Simulation summary

Compound & System & Theory & Remark & Result \\
\hline
an isolated pair of neutral Ne atoms & lowest electronic state found, relative to the separate atoms & scalar-relativistic r2SCAN & this method missed its lab check on noble gases' repulsion below 80 eV & pair potential V(r) at r = 1.4 Å 5.981 eV; pair potential V(r) at r = 1.5 Å 3.752 eV; pair potential V(r) at r = 1.6 Å 2.346 eV; pair potential V(r) at r = 1.8 Å 0.902 eV; pair potential V(r) at r = 2 Å 0.332 eV; pair potential V(r) at r = 2.2 Å 0.111 eV \\
an isolated pair of neutral H and Y atoms & lowest electronic state found, relative to the separate atoms & scalar-relativistic r2SCAN & not checked against measurements & pair potential V(r) at r = 0.6 Å 65.32 eV; pair potential V(r) at r = 0.7 Å 39.49 eV; pair potential V(r) at r = 0.8 Å 24.39 eV; pair potential V(r) at r = 0.9 Å 15.18 eV; pair potential V(r) at r = 1 Å 9.296 eV; pair potential V(r) at r = 1.1 Å 5.366 eV \\
an isolated pair of neutral As and Sb atoms & lowest electronic state found, relative to the separate atoms & scalar-relativistic PBE0 & not checked against measurements & pair potential V(r) at r = 0.3 Å 10070.1 eV; pair potential V(r) at r = 0.35 Å 6808.8 eV; pair potential V(r) at r = 0.4 Å 4814.0 eV; pair potential V(r) at r = 0.45 Å 3390.5 eV; pair potential V(r) at r = 0.5 Å 2436.7 eV; pair potential V(r) at r = 0.6 Å 1366.8 eV \\
single gas-phase pair of neutral Cl and Au atoms & lowest-lying state found, measured from the free-atom dissociation limit & scalar-relativistic MP2 & not checked against measurements & pair potential V(r) at r = 1.8 Å -0.524 eV; pair potential V(r) at r = 2 Å -2.563 eV \\
single gas-phase pair of neutral Ar and Au atoms & lowest-lying state found, measured from the free-atom dissociation limit & scalar-relativistic CCSD(T) & not checked against measurements & pair potential V(r) at r = 1 Å 151.7 eV; pair potential V(r) at r = 1.1 Å 97.95 eV; pair potential V(r) at r = 1.2 Å 64.29 eV; pair potential V(r) at r = 1.3 Å 42.47 eV; pair potential V(r) at r = 1.4 Å 28.07 eV; pair potential V(r) at r = 1.5 Å 18.51 eV \\
single gas-phase pair of neutral Se and Nb atoms & lowest-lying state found, measured from the free-atom dissociation limit & scalar-relativistic MP2 & not checked against measurements & pair potential V(r) at r = 1.6 Å 8.069 eV; pair potential V(r) at r = 1.8 Å -0.659 eV; pair potential V(r) at r = 2 Å -4.079 eV \\
single gas-phase pair of neutral Ta and Ir atoms & lowest-lying state found, measured from the free-atom dissociation limit & scalar-relativistic ωB97M-V & not checked against measurements; lacks spin-orbit coupling, which matters here & pair potential V(r) at r = 1.1 Å 166.1 eV; pair potential V(r) at r = 1.2 Å 99.22 eV; pair potential V(r) at r = 1.3 Å 58.39 eV; pair potential V(r) at r = 1.4 Å 32.97 eV; pair potential V(r) at r = 1.5 Å 17.32 eV; pair potential V(r) at r = 1.6 Å 7.772 eV \\
single gas-phase pair of neutral Ag and Pb atoms & lowest-lying state found, measured from the free-atom dissociation limit & scalar-relativistic CCSD(T) & not checked against measurements & pair potential V(r) at r = 0.9 Å 517.6 eV; pair potential V(r) at r = 1 Å 329.8 eV; pair potential V(r) at r = 1.1 Å 215.0 eV \\
single gas-phase pair of neutral As and Y atoms & lowest-lying state found, measured from the free-atom dissociation limit & scalar-relativistic Hartree-Fock & not checked against measurements & pair potential V(r) at r = 0.7 Å 630.5 eV; pair potential V(r) at r = 0.8 Å 383.9 eV; pair potential V(r) at r = 0.9 Å 247.3 eV; pair potential V(r) at r = 1 Å 164.4 eV; pair potential V(r) at r = 1.1 Å 110.6 eV; pair potential V(r) at r = 1.2 Å 74.40 eV \\
single gas-phase pair of neutral Kr and Pt atoms & lowest-lying state found, measured from the free-atom dissociation limit & scalar-relativistic PBE0 & not checked against measurements; lacks spin-orbit coupling, which matters here & pair potential V(r) at r = 1.8 Å 4.835 eV; pair potential V(r) at r = 2 Å 1.310 eV; pair potential V(r) at r = 2.2 Å 0.190 eV; pair potential V(r) at r = 2.4 Å -0.007 eV; pair potential V(r) at r = 2.6 Å 0.090 eV \\
an isolated pair of neutral Ga and Rh atoms & lowest electronic state found, relative to the separate atoms & scalar-relativistic LDA & not checked against measurements & pair potential V(r) at r = 0.7 Å 619.0 eV; pair potential V(r) at r = 0.8 Å 370.9 eV; pair potential V(r) at r = 0.9 Å 230.0 eV; pair potential V(r) at r = 1 Å 143.8 eV; pair potential V(r) at r = 1.1 Å 89.52 eV; pair potential V(r) at r = 1.2 Å 54.73 eV \\
single gas-phase pair of neutral F and Y atoms & lowest-lying state found, measured from the free-atom dissociation limit & scalar-relativistic LDA & not checked against measurements & pair potential V(r) at r = 0.15 Å 11513.5 eV; pair potential V(r) at r = 0.2 Å 6761.6 eV; pair potential V(r) at r = 0.25 Å 4267.6 eV; pair potential V(r) at r = 0.3 Å 2797.3 eV; pair potential V(r) at r = 0.35 Å 1901.3 eV; pair potential V(r) at r = 0.4 Å 1339.0 eV \\
an isolated pair of neutral Fe and Re atoms & lowest electronic state found, relative to the separate atoms & scalar-relativistic CCSD(T) & not checked against measurements; lacks spin-orbit coupling, which matters here & pair potential V(r) at r = 2 Å 0.392 eV \\
single gas-phase pair of neutral Ar and Ru atoms & lowest-lying state found, measured from the free-atom dissociation limit & scalar-relativistic CCSD(T) & not checked against measurements & pair potential V(r) at r = 1.3 Å 32.23 eV; pair potential V(r) at r = 1.4 Å 21.65 eV; pair potential V(r) at r = 1.5 Å 14.60 eV; pair potential V(r) at r = 1.6 Å 9.760 eV; pair potential V(r) at r = 1.8 Å 4.312 eV; pair potential V(r) at r = 2 Å 2.009 eV \\
single gas-phase pair of neutral Se and Sb atoms & lowest-lying state found, measured from the free-atom dissociation limit & scalar-relativistic CCSD(T) & not checked against measurements & pair potential V(r) at r = 2.2 Å -2.623 eV \\
an isolated pair of neutral V and Rh atoms & lowest electronic state found, relative to the separate atoms & scalar-relativistic PBE0 & not checked against measurements & pair potential V(r) at r = 1.2 Å 34.63 eV; pair potential V(r) at r = 1.3 Å 18.65 eV; pair potential V(r) at r = 1.4 Å 8.880 eV; pair potential V(r) at r = 1.5 Å 3.165 eV; pair potential V(r) at r = 1.6 Å -0.051 eV; pair potential V(r) at r = 1.8 Å -2.546 eV \\
single gas-phase pair of neutral Be and Cl atoms & lowest-lying state found, measured from the free-atom dissociation limit & scalar-relativistic ωB97M-V & not checked against measurements & pair potential V(r) at r = 0.3 Å 769.9 eV; pair potential V(r) at r = 0.35 Å 541.3 eV; pair potential V(r) at r = 0.4 Å 388.3 eV; pair potential V(r) at r = 0.45 Å 284.7 eV; pair potential V(r) at r = 0.5 Å 213.8 eV; pair potential V(r) at r = 0.6 Å 129.4 eV \\
single gas-phase pair of neutral Y and Pd atoms & lowest-lying state found, measured from the free-atom dissociation limit & scalar-relativistic MP2 & not checked against measurements & pair potential V(r) at r = 1.5 Å 14.13 eV; pair potential V(r) at r = 1.6 Å 7.007 eV; pair potential V(r) at r = 1.8 Å -0.166 eV; pair potential V(r) at r = 2 Å -2.794 eV; pair potential V(r) at r = 2.2 Å -3.506 eV \\
an isolated pair of neutral He and I atoms & lowest electronic state found, relative to the separate atoms & scalar-relativistic MP2 & not checked against measurements & pair potential V(r) at r = 1.4 Å 6.445 eV; pair potential V(r) at r = 1.5 Å 4.675 eV; pair potential V(r) at r = 1.6 Å 3.403 eV; pair potential V(r) at r = 1.8 Å 1.805 eV; pair potential V(r) at r = 2 Å 0.946 eV; pair potential V(r) at r = 2.2 Å 0.484 eV \\
single gas-phase pair of neutral Al and As atoms & lowest-lying state found, measured from the free-atom dissociation limit & scalar-relativistic r2SCAN & not checked against measurements & pair potential V(r) at r = 0.5 Å 862.6 eV; pair potential V(r) at r = 0.6 Å 500.2 eV; pair potential V(r) at r = 0.7 Å 288.0 eV; pair potential V(r) at r = 0.8 Å 170.6 eV; pair potential V(r) at r = 0.9 Å 105.8 eV; pair potential V(r) at r = 1 Å 68.39 eV \\
single gas-phase pair of neutral Ar and Ca atoms & lowest-lying state found, measured from the free-atom dissociation limit & scalar-relativistic CCSD(T) & not checked against measurements & pair potential V(r) at r = 3 Å 0.274 eV; pair potential V(r) at r = 3.25 Å 0.172 eV; pair potential V(r) at r = 3.5 Å 0.103 eV; pair potential V(r) at r = 3.75 Å 0.057 eV; pair potential V(r) at r = 4 Å 0.027 eV \\
an isolated pair of neutral Sb and Te atoms & lowest electronic state found, relative to the separate atoms & scalar-relativistic MP2 & not checked against measurements & pair potential V(r) at r = 1.5 Å 38.63 eV; pair potential V(r) at r = 1.6 Å 25.40 eV; pair potential V(r) at r = 1.8 Å 9.691 eV; pair potential V(r) at r = 2 Å 2.139 eV; pair potential V(r) at r = 2.2 Å -1.159 eV; pair potential V(r) at r = 2.4 Å -2.344 eV \\
single gas-phase pair of neutral Ne and Zn atoms & lowest-lying state found, measured from the free-atom dissociation limit & scalar-relativistic CCSD(T) & not checked against measurements & pair potential V(r) at r = 0.45 Å 807.8 eV; pair potential V(r) at r = 0.5 Å 591.2 eV; pair potential V(r) at r = 0.6 Å 337.9 eV; pair potential V(r) at r = 0.7 Å 205.9 eV; pair potential V(r) at r = 0.8 Å 129.5 eV; pair potential V(r) at r = 0.9 Å 79.40 eV \\
single gas-phase pair of neutral V and Ga atoms & lowest-lying state found, measured from the free-atom dissociation limit & scalar-relativistic CCSD(T) & not checked against measurements & pair potential V(r) at r = 0.6 Å 641.2 eV; pair potential V(r) at r = 0.7 Å 374.5 eV; pair potential V(r) at r = 0.8 Å 233.3 eV; pair potential V(r) at r = 0.9 Å 149.8 eV; pair potential V(r) at r = 1 Å 95.88 eV; pair potential V(r) at r = 1.1 Å 61.13 eV \\
single gas-phase pair of neutral Xe and Tl atoms & lowest-lying state found, measured from the free-atom dissociation limit & scalar-relativistic Hartree-Fock & not checked against measurements; lacks spin-orbit coupling, which matters here & pair potential V(r) at r = 3.25 Å 0.318 eV; pair potential V(r) at r = 3.5 Å 0.155 eV \\
single gas-phase pair of neutral F and Zn atoms & lowest-lying state found, measured from the free-atom dissociation limit & scalar-relativistic ωB97M-V & not checked against measurements & pair potential V(r) at r = 1 Å 35.55 eV; pair potential V(r) at r = 1.1 Å 19.20 eV; pair potential V(r) at r = 1.2 Å 9.359 eV; pair potential V(r) at r = 1.3 Å 3.564 eV; pair potential V(r) at r = 1.4 Å 0.243 eV; pair potential V(r) at r = 1.5 Å -1.580 eV \\
an isolated pair of neutral Ag and Sb atoms & lowest electronic state found, relative to the separate atoms & scalar-relativistic CCSD(T) & not checked against measurements & pair potential V(r) at r = 2.2 Å -0.605 eV; pair potential V(r) at r = 2.4 Å -1.374 eV \\
single gas-phase pair of neutral S and Te atoms & lowest-lying state found, measured from the free-atom dissociation limit & scalar-relativistic r2SCAN & not checked against measurements & pair potential V(r) at r = 1.3 Å 42.81 eV; pair potential V(r) at r = 1.4 Å 26.98 eV; pair potential V(r) at r = 1.5 Å 15.95 eV; pair potential V(r) at r = 1.6 Å 8.426 eV; pair potential V(r) at r = 1.8 Å 0.180 eV; pair potential V(r) at r = 2 Å -3.008 eV \\
single gas-phase pair of neutral C and S atoms & lowest-lying state found, measured from the free-atom dissociation limit & scalar-relativistic LDA & not checked against measurements & pair potential V(r) at r = 0.8 Å 61.99 eV; pair potential V(r) at r = 0.9 Å 32.88 eV; pair potential V(r) at r = 1 Å 14.45 eV; pair potential V(r) at r = 1.1 Å 3.354 eV; pair potential V(r) at r = 1.2 Å -3.043 eV; pair potential V(r) at r = 1.3 Å -6.509 eV \\
an isolated pair of neutral C and Au atoms & lowest electronic state found, relative to the separate atoms & scalar-relativistic MP2 & not checked against measurements & pair potential V(r) at r = 0.2 Å 7467.9 eV; pair potential V(r) at r = 0.25 Å 4609.5 eV; pair potential V(r) at r = 0.3 Å 3021.8 eV; pair potential V(r) at r = 0.35 Å 2039.4 eV; pair potential V(r) at r = 0.4 Å 1418.3 eV; pair potential V(r) at r = 0.45 Å 1017.2 eV \\
single gas-phase pair of neutral Al and Pd atoms & lowest-lying state found, measured from the free-atom dissociation limit & scalar-relativistic MP2 & not checked against measurements & pair potential V(r) at r = 1.8 Å -1.481 eV; pair potential V(r) at r = 2 Å -2.834 eV \\
isolated system of two neutral cadmium atoms & lowest-lying state found, measured from the free-atom dissociation limit & scalar-relativistic MP2 & not checked against measurements & pair potential V(r) at r = 3 Å -0.028 eV \\